Calculated properties

HSE06 run on La4Ni3O10 (Cmce) finished: computed spin-resolved band gap (one channel) = 3.66 eV
HSE06 run on Na5Cd3F12 (sodium cadmium fluoride) (P-62m) finished: computed spin-resolved band gap (one channel) = 6.57 eV
HSE06 run on Mg4O24Sc3Si8 (P2) finished: computed spin-resolved band gap (one channel) = 6.76 eV
HSE06 run on RaLa2Mn2O7 (I4/mmm) finished: computed spin-resolved band gap (one channel) = 4.37 eV